DFT results

formula  system  functional  remark  result
H_i near the interfaces of the HfO₂/SiO₂/Si(001) stack  upper (001) Si/SiO₂ face, interface 1, 0.2 Å into Si, bonded to 2 Si (charge +1) or 1 Si (charge -1)  HSE06  one site in one model  total spin moment in charge state 0 1 μB; distance from the H atom to its nearest bonded neighbor, Si, in the 0 charge state 1.486 Å; IAO charge of the H atom, charge state 0 -0.15 e; Hirshfeld spin moment of the Si atom carrying the most spin, charge state 0 0.46 μB
oxygen interstitial (O_i) in amorphous InGaZnO₄  at a site where it rests at charge 0 as a peroxide ion, with O bonded to Ga at 1.94 Å, Ga at 2.32 Å, and O bonded to Ga at 1.89 Å, Zn at 2.27 Å, Zn at 2.36 Å, Fermi level at the conduction band minimum, against ½O2  r2SCAN  a learned potential made the glass; not checked against measurements, and a related check on crystals missed; a single hole may be bound too weakly; one site in one model  formation energy in charge state -1 0.30 eV
cyclo[CH(SiCl)CHCHCHCH]* → Cp(ads) + SiCl* on the Si-terminated (101̄2) surface of TaSi₂  -  optB88-vdW//rev-vdW-DF2  the same calculation in rev-vdW-DF2 missed its lab check  energy barrier for the surface reaction from the adsorbed initial state 0.70 eV
the gas-phase dissociative ionization e⁻ + Zr(MeCp)2(OMe) → Zr(MeCp)(OMe)⁺ + MeCp + 2 e⁻  -  r2SCAN-D4//ωB97X-D3(BJ)  not checked against measurements  thermodynamic threshold energy at 0 K 9.88 eV
hydroxyl-terminated monoclinic-phase HfO₂(001) carrying 7.6 bridging OH groups per nm²  etch step *Hf + *OH + HF(g) + H2O(g) → *Hf-F + H2O(g) + H2O(g) (HF turning OH into H2O, with H2O as the proton's relay), 1.06 nm^2 surface supercell  HSE06-D3(BJ)//r2SCAN+rVV10  not checked against measurements; a better way to the gas may need less; a lower path may exist; the barrier may be largely the molecule's release from another site  overall barrier including desorption (largest rise from any state to a later one) 1.76 eV
Cl-terminated Si₀.₅Ge₀.₅(100)-(2×1) surface with one Cl per dimer atom  etch step (*Ge)(*Si)SiCl2 + HCl(g) → (*Si)SiCl3 + *GeH (HCl breaking the Si-Ge back bond; once the site has reacted with 1 Cl2), 1.22 nm^2 surface supercell  transition-state theory on HSE06-D3(BJ)//r2SCAN+rVV10  r2SCAN+rVV10 missed its lab check on barriers; a lower path may exist; includes the strain of a crowded layer; one random arrangement of the alloy  log10 of the rate per empty site in s⁻¹ for gas-phase reactant at 1 Torr crossing the barrier at 25 °C -24.8; log10 of the rate per empty site in s⁻¹ for gas-phase reactant at 1 Torr crossing the barrier at 250 °C -13.2; log10 of the rate per empty site in s⁻¹ for gas-phase reactant at 1 Torr crossing the barrier at 600 °C -6.9; log10 of the unimolecular rate constant in s⁻¹ at 25 °C, adsorbed state to transition state -18.6; log10 of the unimolecular rate constant in s⁻¹ at 250 °C, adsorbed state to transition state -6.0
the reaction Ru(C6H6)(chd)* → Ru(cyclo[CCHCHCHCHCH])(chd)* + H* on Ru(0001) precovered with 2.5 CN per nm²  1.59 nm² cell, chd: 1,3-cyclohexadiene  rev-vdW-DF2  this method missed its lab check on clean surfaces' barriers  energy barrier for the surface reaction from the adsorbed initial state 0.76 eV; activation barrier for the back reaction starting from separately adsorbed products 3.59 eV
bromine-modified In₂O₃(111) (bixbyite, bare starting surface, 6.8 substitutions/nm², each replacing one O with 2 Br)  removal of one surface atom as InBr3(g), 1.78 nm^2 surface supercell  r2SCAN+rVV10  not checked against measurements; a rebuilt layer, which a real surface needn't reach; an upper bound  energy required for removal at the least strongly held site found, any ligands being taken from the surface 1.12 eV
aqueous oxidation of the Si-Si bond of Si(AsH2)(SiH3)(OH)-SiH3 (a cluster model of silicon with arsenic) by peracetic acid  reactants plus 3 explicit H2O, etchant conc. 1 M, multistep oxidative route  r2SCAN-D4/SMD//B3LYP-D4  this method missed its lab check  maximum Gibbs energy rise from the reactants or any minimum to a later transition state at 25 °C 65.5 kJ/mol; decadic logarithm of the Eyring–Polanyi rate per bond in s⁻¹ at 25 °C with etchant at 1 mol dm⁻³ 1.3
SiCl₂F₂(ads) → SiClF₂(ads) + Cl(ads) on Si-terminated PtSi(011) (axes b < a < c)  -  rev-vdW-DF2  not checked against measurements  ΔE of reaction with adsorbates at infinite separation -1.33 eV
3C-SiC  bismuth substituting for carbon, q = +1  PBEsol (partly with r2SCAN force constants) + T-matrix  not checked against measurements; the defect's scattering is probably a little low; a weak resonance can come from the cell's size  resonant frequency of phonon–defect scattering 2.9 THz
gas-phase reaction Ru(C2H5)Cp(CO) + Si(OH)2(OSiH3)2 → RuH(OSi(OH)(OSiH3)2)(C2H5)Cp(CO)  second reactant: a molecular model of a geminal silanol; surface modeled: silica  transition-state theory with Eckart tunneling on ωB97M-V//ωB97X-D3(BJ)  not checked against measurements  decadic logarithm of the reaction rate constant in cm³ per molecule per second at 100 °C in the high-pressure limit -26.4; decadic logarithm of the reaction rate constant in cm³ per molecule per second at 200 °C in the high-pressure limit -24.5; decadic logarithm of the reaction rate constant in cm³ per molecule per second at 300 °C in the high-pressure limit -23.2; decadic logarithm of the reaction rate constant in cm³ per molecule per second at 400 °C in the high-pressure limit -22.3
inward transport of atomic hydrogen at the RuAl (100) facet terminated by aluminum  H areal density 1.4 nm⁻², from the energetically preferred site in the top 2.15 Å to that 2.15–4.3 Å below the surface  r2SCAN+rVV10 on rescaled rev-vdW-DF2 geometries  not checked against measurements; has an imaginary mode, so a lower structure may lie near  overall activation energy (no ZPE) 0.15 eV
Mo vacancy in a stack of amorphous Al2O3 between Mo(110) electrodes with 6.2 more O per nm²  4.4 Å into the electrode, measured from interface 1, bonded to 14×Mo, 8.9×10¹³/cm²  HSE06  one site in one model; a hybrid's energy for a metal is a doubtful reference; not checked against measurements  formation energy at the electrode's Fermi level (against bcc Mo) 3.57 eV
pseudomorphic Re film on Ir(110)  1 ML  r2SCAN+rVV10  -  WF 4.46 eV; minimum first-layer–substrate Ir distance 2.57 Å; first-layer Bader charge per atom 0.43 e; magnitude of the Hirshfeld spin population N↑ − N↓ per atom in the top layer 0.00 μB; d-band center (εd) of the topmost layer relative to EF -1.17 eV
reaction MoCl* → Mo* + Cl* on Mo(321) precovered with 7.2 Cl per nm²  cell cross-section 1.11 nm^2  rev-vdW-DF2  the barrier may be far too high, as the path may not begin at the reactant's lowest pose; the saddle has no imaginary mode on a rigid slab; the layer rearranges into a higher form than its reference, and a lower one may exist  stretched Mo-Cl bond length in the TS geometry (bond breaking) 3.84 Å; net Bader charge of the adsorbate at the transition state -0.56 e; ZPE correction to Ea,fwd -0.01 eV